DFT results

Formula  Symmetry  Theory  Result
orthorhombic Mg2Rh3Sb  Cmmm  r2SCAN meta-GGA  absorption of a small sphere in water (400 to 700 nm) 18 μm²/μm³; absorption of a small sphere in water (700 to 1350 nm) 6.4 μm²/μm³
hexagonal Zr3Ni2PdAl3  P-62m  r2SCAN meta-GGA  reflectance (450 nm) 58 %; reflectance (550 nm) 59 %; reflectance (633 nm) 59 %; reflectance (650 nm) 59 %
triclinic C10H12O3N2  P1  r²SCAN+rVV10  elastic constant (C24) 0.2 GPa; elastic constant (C25) 1.3 GPa; elastic constant (C26) 5.7 GPa; elastic constant (C34) -2.4 GPa; elastic constant (C35) 2.8 GPa; elastic constant (C36) 0.2 GPa
orthorhombic Ba7P3N  Cmcm  r²SCAN+rVV10  magnetic moment 0.18 μB per atom
orthorhombic RhPd5In2  Pbam  r2SCAN meta-GGA  plasma frequency 3.78 eV; rms Fermi velocity 3.12 ×10⁵ m/s; resistivity times mean free path 12.2 ×10⁻¹⁶ Ω m²; lowest plasma frequency 3.45 eV; highest plasma frequency 4.04 eV; resistivity times mean free path along best axis 10.2 ×10⁻¹⁶ Ω m²
orthorhombic RuRh5Al6  Immm  r2SCAN meta-GGA  interband ε2 (0.5 eV) 16; interband ε2 (0.75 eV) 18; interband ε2 (1 eV) 21; interband ε2 (1.25 eV) 23; interband ε2 (1.5 eV) 21; interband ε2 (2 eV) 17
La2SnI8  C2/m  r²SCAN+rVV10  electrons per atom (filled shells, I 5p) 5.2; band centre from the valence band top (filled shells, I 5p) -2.20 eV
orthorhombic Au6Zn5Ga  Cmmm  r2SCAN meta-GGA  electrons per atom (filled shells, Ga 4p) 2.9; band centre from the Fermi level (filled shells, Ga 4p) -4.42 eV